Calculated properties

With detailed balance with unit sticking on rev-vdW-DF2, we obtain for CH3CH2CH2CH3 adsorbed on Si-terminated ZrSi2(021) (axes c < a < b) (remark: this method missed its lab check on binding energies) a log10 k_des (s⁻¹) at 200 °C of 12.0, a log10 k_des (s⁻¹) at 300 °C of 12.5 and a log10 k_des (s⁻¹) at 400 °C of 12.8.
Calculations on a N dopant on an O site neighboring an Al monovacancy in α-aluminum(III) oxide (charge +4, C1 symmetry, local vibrational mode: the 2nd highest of 3, mainly a stretch of O-N) with PBEsol at r²SCAN's lattice (remark: its lab check passed, but had no case like this) yield a harmonic wavenumber of 1180 cm^-1.